Calculated properties

| crystal | space group | case | theory | remark | result |
|---|---|---|---|---|---|
| Cu₂GaBSe₄ | I4̄, No. 82 | - | DFT-PBEsol | - | mean electron mass 0.10 electron masses |
| Sn4PbGeS2Te4 | Cm | - | PET-OMat-S (machine-learned potential) | doubtful: this method may have relaxed the cell to another structure than the given one | energy of mixing from Sn2GeSTe2 and Sn2PbSTe2 in the P3m1 structure -0.962 meV/atom |
| In₅SnBi₂SbTe | P1, No. 1 | - | DFT-PBEsol | - | transverse speed of sound in a polycrystal 1.603 km/s; elastic Debye temperature 161.0 K |
| Li5BrI4 | I4/mmm | - | PBEsol+D3(BJ) | - | energy of formation -1.71 eV per atom |
| 4H hexagonal Ag | - | under biaxial strain of -2% in the (0001) plane | r2SCAN-L | doubtful | energy relative to the unstrained cell 7.878 meV/atom |
| Ga₂Se₂Te | I4₁md, No. 109 | - | DFT-HSE06 | - | computed band gap 2.66 eV |
| Be4ZnS5 | R3m | - | DFT-PBEsol | - | volume 15.1 Å³ per atom |
| CaScTiPt₂ | I4̄m2, No. 119 | - | r2SCAN+SOC | - | computed band gap 0.00 eV |
| Zr2VC2N | P-3m1 | - | AM05 | - | density of states within about 0.2 eV of the Fermi level 0.236 states/eV per atom |
| BaSr₃Ni₄Si₄ | I4mm, No. 107 | under biaxial strain of +0.75% in the (100) plane | DFT-PBEsol | - | volume 23.5 Å³ per atom |
| L12 CrPd3 | Pm-3m | - | DFT-r2SCAN | not the ground state | density of states within about 0.2 eV of the Fermi level 1.338 states/eV per atom; mean Fermi velocity 2.584 10⁵ m/s; spin polarisation near the Fermi level 50.20 %; largest spin moment on one atom 3.443 μB |
| InGa3Al4As8 | R3m | - | PET-OMat-S (machine-learned potential) | - | energy of formation -0.38 eV per atom |
| Ti₂VSi₂ | P4/mbm, No. 127 | - | DFT-r2SCAN | without LO-TO splitting | top optical phonon 492 cm⁻¹ |
| AgZn₂Al₃ | P2/m, No. 10 | - | PET-OMAD-S (machine-learned potential) | doubtful | highest zone-centre vibration of the computed cell 301.4 cm⁻¹ |
| LiAgGa₂Se₃Te | P1, No. 1 | - | vdW-DF-cx | - | energy of formation -0.58 eV per atom |
| HfZrBi | I4/mmm, No. 139 | - | AM05 | - | volume 23.0 Å³ per atom |
| Zr₂Co₂Ag | Immm, No. 71 | under biaxial strain of -0.75% in the (001) plane | DFT-r2SCAN | - | net moment 0.15 μB per atom |
| ordered Si₀.₁₂₅Ge₀.₈₇₅ | P4̄m2, No. 115 | -3% axial strain in the [110] direction | Tersoff (force field) | without LO-TO splitting | top optical phonon 435 cm⁻¹ |
| CdZn₄Se₄Te | R3m, No. 160 | at 2 GPa | DFT-r2SCAN | - | change in volume -3.196 % |
| Y₃BiO | Pm3̄m, No. 221 | - | DFT (LDA) | - | density of states within about 0.4 eV of the Fermi level 0.899 states/eV per atom |
| Pb₃Si₄Ge₇ | R3m, No. 160 | - | r2SCAN+SOC | - | density of states within about 0.4 eV of the Fermi level 0.137 states/eV per atom |
| Al₄PAsSb₂ | I4̄2m, No. 121 | - | TASK | - | hole mass (harmonic mean over directions) 0.276 m_e |
| MoReS3Te | P3m1 | - | rVV10 | - | elastic constant C33 57.67 GPa; elastic constant C44 11.81 GPa; Poisson's ratio (Hill average) 0.262 |
| TiPdZn2 | Pmmn | - | DFT-HSE06 | - | density of states within about 0.2 eV of the Fermi level 0.282 states/eV per atom |